## BaCaZnAs2 (Cmc21)
r2SCAN+rVV10 results
energy above the convex hull: 0.0 meV per atom
atomization energy per atom: 3.65 eV/atom
density ρ: 4.96 g cm⁻³

## Sr2NiIrO6 (P1)
r2SCAN+U and PBEsol+U results
remark: signs depend on the cell's orientation
piezoelectric tensor component e31: 0.07 C m⁻²
piezoelectric tensor component e32: -0.09 C m⁻²
piezoelectric tensor component e33: 0.00 C m⁻²
piezoelectric tensor component e34: -0.14 C m⁻²
piezoelectric tensor component e35: 0.24 C m⁻²
piezoelectric tensor component e36: 0.11 C m⁻²

## BaMgBiF (P4/nmm), p-type carriers
r2SCAN + spin-orbit coupling results
remark: The undoped crystal's own electrons and holes change the coefficient by 10 μV/K or more up to 10¹⁸ per cm³ at 900 K, and the second set's often at heavier doping and lower temperature too. Those values hang on the gap, and on giving electrons and holes the same relaxation time. r2SCAN usually makes a gap too narrow. HSE06 gives these bands a gap of 0.90 eV
S at carrier concentration 1e+18 cm⁻³ and T = 900 K: 421 μV K⁻¹
S at carrier concentration 1e+19 cm⁻³ and T = 900 K: 392 μV K⁻¹
S at carrier concentration 1e+20 cm⁻³ and T = 900 K: 208 μV K⁻¹
S at carrier concentration 1e+21 cm⁻³ and T = 900 K: 94 μV K⁻¹

## Ba5Ir2O10 (C2221)
hybrid DFT (HSE06) results
optical permittivity ε_opt: 5.07
refr. index: 2.25
linear birefringence: 0.343
below-bandgap Fresnel reflectance: 0.148
electronic dipole polarizability: 38.1 Å³ per formula unit

## Li2Fe3SnO8 (Cc)
r2SCAN+U results
energy above the convex hull: 44 meV per atom
density ρ: 4.85 g cm⁻³
spin-orbit-corrected formation energy per atom: -1.798 eV/atom

## KHgSbS3 (C2/c)
r2SCAN+rVV10 results
remark: without LO-TO splitting
highest phonon wavenumber at q = 0 (without LO–TO splitting): 376 cm-1

## CaAgAsO4 (Cmcm), temp. 300 K
DFT (r2SCAN) results
phonon frequency below which 50% of the heat is carried: 63 cm-1
phonon frequency below which 90% of the heat is carried: 210 cm-1

## ZnGaAlSe4 (I-4), conduction electrons
r2SCAN + spin-orbit coupling results
S at carrier concentration 1e+18 cm⁻³ and T = 600 K: -382 μV K⁻¹
S at carrier concentration 1e+19 cm⁻³ and T = 600 K: -197 μV K⁻¹
S at carrier concentration 1e+20 cm⁻³ and T = 600 K: -92 μV K⁻¹

## Zn2GeTe4 (I-42m)
r2SCAN+rVV10 and r2SCAN results
wavenumber of the most intense infrared band: 179 cm-1
integrated IR intensity (strongest peak): 352 km/mol
sum of IR intensities: 851 km/mol
maximum polar-mode LO frequency ωLO: 233 cm-1

## AuInGeS3 (Cmcm), conduction electrons
r2SCAN + spin-orbit coupling results
remark: The undoped crystal's own electrons and holes change the coefficient by 10 μV/K or more up to 10¹⁸ per cm³ at 900 K, and the second set's often at heavier doping and lower temperature too. Those values hang on the gap, and on giving electrons and holes the same relaxation time. r2SCAN usually makes a gap too narrow. HSE06 gives these bands a gap of 1.23 eV
S at carrier concentration 1e+18 cm⁻³ and T = 900 K: -527 μV K⁻¹
S at carrier concentration 1e+19 cm⁻³ and T = 900 K: -396 μV K⁻¹
S at carrier concentration 1e+20 cm⁻³ and T = 900 K: -224 μV K⁻¹
S at carrier concentration 1e+21 cm⁻³ and T = 900 K: -117 μV K⁻¹

## Bi7O5F11 (C2)
DFT (r2SCAN) results
average on-site harmonic force constant for bismuth: 204 N/m
average on-site harmonic force constant for oxygen: 179 N/m
average on-site harmonic force constant for fluorine: 63 N/m

## RbVO2(SO4) (P212121)
DFT (r2SCAN) results
static dielectric constant: 9.2